Compound, Case, Functional, Remark, Result
unsupported 8-cation-layer (101) slab cleaved from ferroelectric o-Hf0.5Zr0.5O2 (Pca21), "unpassivated surfaces, +3% equibiaxial strain, polar direction c, Hf and Zr ordered in alternate layers", r2SCAN+rVV10, not checked against measurements; it may have no barrier to the lower form; only metastable, spacing between cation layers 1 and 2 (counted from the polarization's positive face) 1.242 Å; spacing between cation layers 2 and 3 (counted from the polarization's positive face) 2.067 Å; spacing between cation layers 3 and 4 (counted from the polarization's positive face) 1.630 Å; spacing between cation layers 4 and 5 (counted from the polarization's positive face) 1.810 Å; spacing between cation layers 5 and 6 (counted from the polarization's positive face) 1.745 Å; spacing between cation layers 6 and 7 (counted from the polarization's positive face) 1.774 Å
"slab model of the antipolar orthorhombic Pbca ZrO2 (001) surface (free-standing, 6 cation layers)", "indices in the a, b, c = 10.1, 5.3, 5.1 Å setting, adsorbate-free", r2SCAN+rVV10, not checked against measurements, "spacing between cation layers 1 and 2 (counted from the surface, mean of both faces) 2.503 Å; spacing between cation layers 2 and 3 (counted from the surface, mean of both faces) 2.543 Å; spacing between cation layers 3 and 4 (counted from the surface, mean of both faces) 2.540 Å"
"m-HfO2 (010) slab in vacuum (P21/c, 6 cation layers)", 1 added O (peroxo) per side per 26 Å² cell, r2SCAN+rVV10, not checked against measurements, "spacing between cation layers 1 and 2 (counted from the surface, mean of both faces) 2.365 Å; spacing between cation layers 2 and 3 (counted from the surface, mean of both faces) 2.637 Å; spacing between cation layers 3 and 4 (counted from the surface, mean of both faces) 2.571 Å"